Calculated properties

With DFT-r2SCAN, we obtain for an ordered alloy formed by replacing 1 out of every 16 Si atoms with Zn in Si (#227) (neutral Si$_{15}$Zn supercell, space group F$\bar{4}$3m, (111)[11$\bar{2}$] shear, all other stress components relaxed) (remark: on a coarse k-mesh that may miss the band edges) a HOMO–LUMO gap at the maximum r2SCAN stress (zero if the dopant introduces carriers) of 0.00 eV. With r2SCAN-D4/SMD//B3LYP-D4, we obtain for Ge–Sn bond oxidation by peracetic acid in water (Ge(OH)$_{3}$–SnH$_{3}$ cluster model of GeSn) (explicit solvation by 3 extra waters, 1 molar etchant, oxidation in more than one elementary step) (remark: this method missed its lab check; the change with temperature is unreliable; B3LYP-D4 and ωB97M-V disagree, so the saddle may be misplaced) a log10 of the Eyring rate constant per bond (s⁻¹) at 80 °C and 1 M etchant of -0.9. Calculations on the reaction O-H* + Hf(NMe2)4 → O-Hf(NMe2)3* + HNMe2 (first ligand exchange) on hydroxylated ZrO$_{2}$ (monoclinic) (001), 7.5 bridging OH/nm^2 (surface cell area 1.07 nm²) with ωB97M-V//r2SCAN+rVV10 (remark: r2SCAN+rVV10 missed its lab check on barriers; no saddle was found; the barrier from the intact adsorbed state is unknown) yield a max(E$_{j}$ − E$_{i}$) over all states i and later states j of the reaction path, including the desorbed state of 0.65 eV. With RPBE//rev-vdW-DF2, we obtain for the reaction Ru(PhEt)(chd)(g) + 5 CH3CH(CH3)OH(g) → Ru(s) + 5 CH3C(CH3)O(g) + 7 C2H4(g) (PhEt: ethylbenzene, chd: 1,3-cyclohexadiene) (remark: this method missed its lab check, putting depositions too far uphill) a reaction energy without zero-point or thermal corrections of 3.06 eV, a Δ$_{r}$G at 200 °C, p$_{i}$ = 1 bar for every gas of -3.04 eV, a Δ$_{r}$G at 300 °C, p$_{i}$ = 1 bar for every gas of -4.15 eV and a Δ$_{r}$G at 400 °C, p$_{i}$ = 1 bar for every gas of -5.25 eV. Calculations on an O atom (bonded to 2 In and 1 Zn; 3.11 Å from the defect) at interstitial H (charge +1; as a hydroxyl; nearest metals Zn at 2.4 Å, Zn at 2.5 Å, Zn at 2.5 Å, In at 2.7 Å and Ga at 2.9 Å) in non-crystalline InGaZnO$_{4}$ with DFT-r2SCAN (remark: not checked against measurements; a learned potential made the glass; without the cell's charged background, about 0.2 eV higher per unit of positive charge; with the core hole its sign may differ) yield an initial-state O 1s core-level binding energy shift relative to the O average in the defect-free film of -0.49 eV and an initial-state O 1s core-level binding energy shift relative to the same atom in the defect-free structure of 0.13 eV. With DFT-r2SCAN, we obtain for a complex of a tin-for-silicon substitution and a missing silicon atom in alpha-quartz SiO$_{2}$ (#154) (q = 0) a Si Bader charge (one atom, 4.5 Å from the defect center) of 3.23 e and an O Bader charge (one atom, 4.5 Å from the defect center) of -1.61 e. Calculations on the gas-phase protolysis TaF5 + H2O2 → Ta(OOH)F4 + HF with transition-state theory with Eckart tunneling on ωB97M-V//ωB97X-D3(BJ) (remark: this method missed its lab check on rates) yield a log10 of the ratio of reaction rate to collision rate at 100 °C in the high-pressure limit of -6.8, a log10 of the ratio of reaction rate to collision rate at 200 °C in the high-pressure limit of -6.3, a log10 of the ratio of reaction rate to collision rate at 300 °C in the high-pressure limit of -6.0 and a log10 of the ratio of reaction rate to collision rate at 400 °C in the high-pressure limit of -5.7. With r2SCAN+rVV10 with PBEsol's Born charges and ε∞, we obtain for Ruddlesden-Popper Ca3Zr2O7 ((001) film at +2% biaxial strain, space group Cmc21, the ideal Ruddlesden-Popper cell's axes a ≤ b, single domain at 0 K and fixed strain) (remark: not checked against measurements) a cross-plane relative permittivity ε$_{r}$ from the D–E chord between ±1 MV/cm of 19.6, a P(1 MV/cm) − P(0) along the film normal of 1.64 μC cm⁻² and an energy density ∫E dP on charging to 1 MV/cm along the surface normal of 0.82 J/cm³. With CCSD(T)//ωB97X-D3(BJ), we obtain for gaseous In(OH2) (name: aquaindium) (remark: not checked against measurements) a first vertical ionization energy of 5.05 eV, an ionization energy (adiabatic) of 5.02 eV, an EA (adiabatic, anion made up of loosely associated fragments) of 0.51 eV and a vertical detachment energy of the anion (weakly bound fragments) of 0.62 eV. Calculations on a free pair of neutral krypton and tantalum atoms (unrestricted formalism, lowest electronic state obtained) with scalar-relativistic CCSD(T) (remark: unlike r2SCAN's) yield a net number of unpaired spins at a separation of 2.2 Å of 3 and a net number of unpaired spins at a separation of 2.4 Å of 3. With B2GP-PLYP-D3(BJ)//ωB97X-D3(BJ), we obtain for the gas-phase dissociation ZnEt2(PMe3) → ZnEt2 + PMe3 (remark: not checked against measurements) a bond dissociation energy (BDE) at 0 K of 0.38 eV. With detailed balance with unit sticking on optB88-vdW//rev-vdW-DF2, we obtain for CoCp2 adsorbed on Co(0001) (remark: the same calculation in rev-vdW-DF2 missed its lab check on binding energies) a lg(k$_{des}$/s⁻¹) at T = 200 °C of 3.3, a lg(k$_{des}$/s⁻¹) at T = 300 °C of 5.7 and a lg(k$_{des}$/s⁻¹) at T = 400 °C of 7.4. Calculations on a complex of a silicon-for-gallium substitution and a missing gallium atom in GaN (charge -1, spin 1/2, about C1 symmetry, nucleus: N with 4 Ga at 1.94 to 1.96 Å, 2.97 Å from the atom with the most spin) with PBEsol on HSE06 geometries yield an a$_{iso}$(¹⁴N) of 3.15 MHz, a nitrogen-14 anisotropic hyperfine parameter (A∥ − a)/2 of 1.99 MHz, a ¹⁴N nuclear quadrupole coupling constant of -0.11 MHz and a N↑ − N↓ in the atom's Voronoi cell of 0.037 electrons. With PBEsol on r2SCAN+rVV10 geometries, we obtain for perovskite-type SrTiO$_{3}$ in which cerium replaces 1 of the titanium atoms in 4 formula units (stress-free, space group P1, pseudocubic axes a ≤ b ≤ c) (remark: not checked against measurements) an average BEC of Ti along a of 6.34 e, an average Born effective charge of Ti along the b axis of 6.33 e, a mean cc component of the Born effective charge tensor of Ti of 5.55 e, an average BEC of O along a of -2.91 e, an average Born effective charge of O along the b axis of -2.90 e and a mean cc component of the Born effective charge tensor of O of -2.73 e. Calculations on a substrate-free HfO$_{2}$ film 8 cation layers thick, cut parallel to the (100) plane of the tetragonal P42/nmc crystal (indexing cell 3.6 Å × 3.6 Å × 5.2 Å, HF uptake of 1 per 37 Å² per side) with r2SCAN on r2SCAN+rVV10 geometries (remark: not checked against measurements; it may have no barrier to the lower form; rough, as the bare film leaves this phase; only metastable) yield a total-energy change on adsorption per HF added to the pristine slab (negative if stabilizing) of -2.009 eV. Calculations on Ru substituting for Al at the Σ3 (111)[1-10] symmetric tilt grain boundary in CsCl-type RuAl (3.24 solute atoms per nm²) with r2SCAN + Landauer transport (remark: this method missed its lab check on pure metals' clean boundaries; may not be converged) yield a segregation-induced change in GB specific resistance of -0.27 fΩ m², a RA product of 1.23 fΩ m², a mean reflection coefficient for electrons of 63.1 % and a Landauer G/A of 0.5113 ×10¹⁵ S/m².